DFT results

At the r²SCAN on HSE06 geometries level, Ti on Al's site in wurtzite AlN (P63mc) (charge -1, spin 1, about C3v symmetry, nucleus: Al with 4 N at 1.85 to 1.92 Å, 2.93 Å from the atom with the most spin, mean of 3 alike) (remark: the sign means little, as η is near 1) shows a ²⁷Al quadrupolar coupling constant of -1.62 MHz.